Computed values

PBEsol predicts that the band of the Hf-O stretch of OH bonded to Hf (one mode per cell) at the reacting site after the step Hf-O-H* + AlMe3 → Hf-O-AlMe2* + CH4 (earlier: HfCl4 binds at O-H and loses Cl as HCl, then H2O replaces the grafted group's Cl with OH, releasing HCl (three times)) on (101)-oriented alpha-cristobalite SiO2 with 4.9 Q3 Si-OH surface sites per nm² (1.6 nm² cell) (remark: the product may have lower forms) has a mean length of the stretching bonds of 1.979 Å.